Calculated properties

When the perfect 60° dislocation in AlSb [F-43m] (Burgers vector 1/2⟨110⟩, line along ⟨110⟩, glide plane (111), core structure: glide set, with a 5/7 ring and a single period, dipole array with cores 21 Å apart) is calculated with HSE06 on r2SCAN geometries (remark: not checked against measurements), the line energy (core and elastic parts, mean of the Al and Sb cores) is 0.819 eV/Å.
When a Ga atom (with a share of the trapped electrons; neighbours O at 1.80, 1.88 and 1.91 Å; nearest metal In at 2.87 Å; 1.67 Å from the defect) at an O vacancy (charge 0; the missing O was bonded to 2 In, 1 Ga and 1 Zn; nearest metals Ga at 1.7 Å, In at 2.1 Å, In at 2.4 Å, Zn at 2.7 Å and Zn at 2.9 Å) in amorphous oxide with a metal composition of In:Ga:Zn = 2:1:3 is calculated with r2SCAN ΔSCF (remark: not checked against measurements; a learned potential made the glass; it may ionize in a larger cell), the core-level Ga 2p binding-energy shift (relative to its element's mean in the defect-free film) is -1.28 eV.
We ran r2SCAN+rVV10//rev-vdW-DF2 on the reaction Ti(NH)I* → TiNI* + H* on N/Ti-terminated TiN(100) (remark: the same calculation in rev-vdW-DF2 missed its lab check; the barrier may be too low, as DFT didn't follow the whole path) and found that its activation barrier from the adsorbed reactant is 0.97 eV.
When the gas-phase ion-pair formation e⁻ + SiMe(NH2)2 → SiMe(NH2)⁺ + NH2⁻ + e⁻ is calculated with CCSD(T)//ωB97X-D3(BJ) (remark: not checked against measurements), the thermochemical threshold energy at 0 K is 10.01 eV.
We ran r2SCAN+rVV10 on a substrate-free Hf0.5Zr0.5O2 film with a thickness of 5 cation layers, cut parallel to the (101) plane of the polar Pca21 crystal (P_s along c, interleaved Hf and Zr atomic layers, nothing adsorbed) (remark: not checked against measurements; it may have no barrier to the lower form; only metastable) and found that its polar displacement in the film's middle as a share of the bulk's (along the bulk's direction) is 50 %, its polar displacement of the cations relative to the anions in the film's middle (in-plane magnitude) is 0.146 Å and its polar displacement of the cations relative to the anions in the film's middle (toward the positive face) is 0.063 Å.
We ran r2SCAN (VASP) on interstitial Ni at the extrinsic stacking fault on (111) in Si [Fd-3m] (charge 0) and found that its Bader charge of Ni (on the lowest site in or beside the fault) is -0.3 e, its shortest Ni-Si distance (on the lowest site in or beside the fault) is 2.216 Å, its Bader charge of Ni (far from the fault) is -0.3 e, its shortest Ni-Si distance (far from the fault) is 2.290 Å and its relaxation volume (far from the fault) is 4.2 Å³.
When the reaction O-[C4H12NSi]* + AlMe2(OiPr) → O-AlMe(OiPr)* + [C4H12NSi]Me (AlMe2(OiPr) = isopropoxodimethylaluminium) at a full inhibitor layer of bis(dimethylamino)dimethylsilane (bound by SiMe2(NMe2)2 + H* → SiC4H12N* + C2H7N; 2.1 per nm²), less one molecule per cell, on amorphous SiO2 with 4.1 OH/nm² (A = 1.45 nm² per cell) is calculated with ωB97M-V//r2SCAN+rVV10 (remark: not checked against measurements; one patch of a glass that a learned potential made; the reference layer relaxed to a lower form; the slab has a lower form), the transition-state energy (relative to the separated reactants) is 0.61 eV, the activation barrier (from the adsorbed state) is 2.19 eV, the reaction energy (from the separated reactants to the adsorbed products) is -1.29 eV and the reaction energy (from the separated reactants to the separated products) is -0.70 eV.
When an O atom (bonded to 2 In, 1 Ga and 1 Zn at 1.89 to 2.48 Å) in amorphous oxide with a metal composition of In:Ga:Zn = 5:1:6 (quenched structure 4, no defects) is calculated with DFT-r2SCAN (remark: such values missed their lab check; a learned potential made the glass), the quadrupole coupling C_Q of ¹⁷O is -2.79 MHz and the field-gradient asymmetry η is 0.78.
We ran r2SCAN-D4//ωB97X-D3(BJ) on the removal of one hydrogen atom from an isolated AsH2I molecule to leave AsHI (remark: not checked against measurements) and found that its bond dissociation energy at 0 K is 2.83 eV.
We ran DFT-r2SCAN on an In atom (bonded to 6 O; 3.70 Å from the defect) at interstitial H (charge -1; as H on metal; nearest metals Zn at 1.7 Å, Zn at 1.8 Å, Ga at 2.2 Å, Zn at 2.9 Å and Zn at 3.1 Å) in amorphous oxide with a metal composition of In:Ga:Zn = 1:1:2 (remark: such values missed their lab check, which had only other elements; a learned potential made the glass; usually not the lowest form at this charge; includes a lasting rearrangement of the glass) and found that its quadrupole coupling C_Q of ¹¹⁵In is 354 MHz and its field-gradient asymmetry η is 0.74.
We ran r2SCAN+rVV10 on a full inhibitor layer of (tert-butyl)(dimethylamino)dimethylsilane (bound by SiMe2(tBu)(NMe2) + H* → SiC6H15* + C2H7N) on amorphous HfO2 with 6.7 OH/nm² (1.19 nm² supercell, coverage of 1.7 molecules/nm²) (remark: one patch of a glass that a learned potential made; this layer may not form) and found that its diameter of the widest opening once the most weakly held molecule is removed is 8.2 Å, its fraction of the surface covered by the molecules' van der Waals spheres is 0.67, its diameter of the widest opening is 3.1 Å and its mean height of the molecules' top atoms above the surface is 4.2 Å.
When the gas-phase reaction Sn(hmds)2 + NH3 → Sn(NH2)(hmds) + SiMe3(NHSiMe3) (hmds: bis(trimethylsilyl)amido) is calculated with PBE0-D3(BJ), the magnitude of the transition state's imaginary frequency is 1295 cm-1, the N-H distance in the transition state (breaking bond) is 1.304 Å, the Sn-N distance in the transition state (breaking bond) is 2.411 Å, the N-H distance in the transition state (forming bond) is 1.291 Å and the Sn-N distance in the transition state (forming bond) is 2.222 Å.
When the ligand-exchange pathway from GeH4 + Al(CH3)3 to GeH3CH3 + AlH(CH3)2 in the gas phase is calculated with CCSD(T)//ωB97X-D3(BJ) (remark: not checked against measurements), the reaction enthalpy at 298 K is 13.9 kJ/mol.
We ran PBEsol on rescaled r2SCAN geometries on a free-standing [100] nanowire (d = 1 nm) of Cu-Al compound CuAl2 [I4/mcm] (periodic Al22Cu11 cell of 33 atoms, current parallel to the wire, at 300 K) (remark: not checked against measurements; partly reconstructed from the ideal cut) and found that its ballistic conductance is 4.23 G₀, its ballistic conductance per cross-sectional area is 0.412 ×10¹⁵ S/m², its ratio to the bulk's ballistic conductance per area is 0.432 and its ratio to the bulk's conductivity (at the same constant relaxation time) is 0.226.
We ran r2SCAN ΔSCF on r2SCAN+rVV10 geometries on an N atom (in F2N; bonded to 2 F, and to Ge of the surface) of reacted NF3 (split into F2N (on Ge) and F (on Ge)) on bare Ge(100), with buckled dimers (p(2×2)) (coverage 0.78 per nm²) (remark: other products may be lower; less sure, as electrons probably drifted into a level that the hole pulls down) and found that its core-level N 1s binding energy (from the vacuum level of the adsorbate-free surface, calibrated to one measured line) is 406.17 eV.
When an adlayer of atomic O on Ni-terminated δ-Ni2Si(100) (axes b < a < c) (1.05 nm² cell) is calculated with rev-vdW-DF2 (remark: not checked against measurements; the surface itself rearranges; may be far too high, as forms that rebuild the surface were set aside), the mean formation energy per adsorbate (12.4 per nm², against O2(g)) is -2.44 eV and the mean formation energy per adsorbate (13.4 per nm², against O2(g)) is -2.37 eV.